Task: estimate the r²SCAN result for Ca2In3Sn (Cm).
Answer: room-temperature resistivity 51.5 uOhm cm

Q: What does r2SCAN+rVV10 give for Mn₂GeSe₄ (#65) (lattice parameters set to Mn₂SnSe₄ values)?
A: The magnetization M is 0.00 μ_B/atom.

Task: estimate the SevenNet-l3i5 (machine-learned potential) result for Ti₃Pb₂O₈ (#12) (+1% isotropic strain within the (010) plane).
Answer: energy difference ΔE with respect to the unstrained lattice 1.066 meV atom⁻¹ and mean in-plane stress σ_∥ (positive = tensile) 1.180 GPa

Task: estimate the r2SCAN+D3(BJ) result for ZrS₂ (#166) (under biaxial strain of +1% in the (0001) plane, other dimensions fixed).
Answer: energy difference ΔE with respect to the unstrained lattice 2.396 meV atom⁻¹ and mean in-plane stress σ_∥ (positive = tensile) 1.641 GPa